With DFT (r2SCAN), we obtain for cubic Sn2Pd21P6 (Fm-3m) a nearest neighbours (Pd–P) of 2.34 Å, a nearest neighbours (Pd–Pd) of 2.65 Å and a nearest neighbours (Pd–Sn) of 2.76 Å.

With DFT (r2SCAN), we obtain for orthorhombic Rh2MgY2 (Immm) a nearest neighbours (Mg–Rh) of 2.65 Å and a nearest neighbours (Y–Rh) of 2.95 Å.

With DFT (r2SCAN), we obtain for trigonal W2GdCsO8 (P-3m1) a nearest neighbours (W–O) of 1.74 Å, a nearest neighbours (Gd–O) of 2.28 Å and a nearest neighbours (Cs–O) of 3.27 Å.

With DFT (r2SCAN), we obtain for SnGe (P63mc) a nearest neighbours (Sn–Ge) of 2.65 Å.

Calculations on tetragonal Tc3Ba4O10 (I4/mmm) with DFT (r2SCAN) yield a nearest neighbours (Tc–O) of 2.01 Å and a nearest neighbours (Ba–O) of 2.71 Å.

Calculations on cubic Bi12Pt4La (Im-3) with r2SCAN+rVV10 yield a nearest neighbours (Pt–Bi) of 2.78 Å and a nearest neighbours (La–Bi) of 3.68 Å.

Calculations on CeIrI (P-3m1) with r2SCAN+rVV10 yield a nearest neighbours (Ir–Ir) of 2.51 Å, a nearest neighbours (Ce–Ir) of 3.10 Å and a nearest neighbours (Ce–I) of 3.30 Å.

Calculations on Ta6Co16Ge7 (Fm-3m) with DFT (r2SCAN) yield a nearest neighbours (Co–Ge) of 2.31 Å and a nearest neighbours (Ta–Co) of 2.75 Å.

Calculations on rhombohedral MnY3Ca3Se8 (R-3m) with r2SCAN+rVV10 yield a nearest neighbours (Mn–Se) of 2.79 Å, a nearest neighbours (Y–Se) of 2.85 Å and a nearest neighbours (Ca–Se) of 2.90 Å.

Calculations on CrSbTe3 (Pnma) with r2SCAN+rVV10 yield a nearest neighbours (Cr–Te) of 2.71 Å and a nearest neighbours (Sb–Te) of 2.88 Å.

Calculations on orthorhombic Sn4FeLa2 (Amm2) with DFT (r2SCAN) yield a nearest neighbours (Fe–Sn) of 2.56 Å, a nearest neighbours (Sn–Sn) of 2.97 Å and a nearest neighbours (La–Sn) of 3.35 Å.

With r2SCAN+rVV10, we obtain for monoclinic BiY6As2Te3 (C2/m) a nearest neighbours (Y–As) of 2.83 Å, a nearest neighbours (Y–Bi) of 3.04 Å and a nearest neighbours (Y–Te) of 3.04 Å.

With DFT (r2SCAN), we obtain for tetragonal Pt2PdMn (P4/mmm) a nearest neighbours (Mn–Pt) of 2.69 Å and a nearest neighbours (Pd–Pd) of 2.77 Å.

Calculations on CsClF2 (Pnnm) with DFT (r2SCAN) yield a nearest neighbours (Cl–F) of 1.87 Å and a nearest neighbours (Cs–F) of 3.03 Å.

Calculations on TaVMn4 (F-43m) with DFT (r2SCAN) yield a nearest neighbours (Mn–Mn) of 2.41 Å, a nearest neighbours (Ta–Mn) of 2.85 Å and a nearest neighbours (V–Mn) of 2.85 Å.

With r2SCAN+U, we obtain for rutile vanadium(IV) oxide a nearest neighbours (V–O) of 1.88 Å.

With DFT (r2SCAN), we obtain for tetragonal IrCoY2B2N2 (P-4m2) a nearest neighbours (B–N) of 1.51 Å, a nearest neighbours (Co–B) of 2.14 Å, a nearest neighbours (Ir–B) of 2.14 Å and a nearest neighbours (Y–N) of 2.32 Å.

With r2SCAN+rVV10, we obtain for cubic Sc6YTe8 (Fm-3m) a nearest neighbours (Sc–Te) of 2.93 Å and a nearest neighbours (Y–Te) of 3.06 Å.

Calculations on triclinic C10H5ClO3 (P-1) with r2SCAN+rVV10 yield a nearest neighbours (C–H) of 1.08 Å, a nearest neighbours (C–O) of 1.22 Å, a nearest neighbours (C–C) of 1.36 Å and a nearest neighbours (C–Cl) of 1.73 Å.

With DFT (r2SCAN), we obtain for hexagonal InAgCu6 (P-6m2) a nearest neighbours (Cu–Cu) of 2.53 Å, a nearest neighbours (Cu–Ag) of 2.68 Å and a nearest neighbours (Cu–In) of 2.68 Å.

With DFT (r2SCAN), we obtain for tetragonal Pt9PdNb2 (P4/mmm) a nearest neighbours (Nb–Pt) of 2.68 Å, a nearest neighbours (Pt–Pt) of 2.77 Å and a nearest neighbours (Pd–Pt) of 2.80 Å.

With r2SCAN+U, we obtain for orthorhombic Ni2CoO5B (Pbam) a nearest neighbours (B–O) of 1.36 Å, a nearest neighbours (Co–O) of 1.91 Å and a nearest neighbours (Ni–O) of 1.96 Å.

Calculations on Ag2MnSbSe4 (Pmn21) with r2SCAN+rVV10 yield a nearest neighbours (Mn–Se) of 2.47 Å, a nearest neighbours (Sb–Se) of 2.60 Å and a nearest neighbours (Ag–Se) of 2.62 Å.

With DFT (r2SCAN), we obtain for orthorhombic Cu3PdBa2 (Fmmm) a nearest neighbours (Cu–Cu) of 2.47 Å, a nearest neighbours (Pd–Cu) of 2.58 Å and a nearest neighbours (Ba–Pd) of 3.35 Å.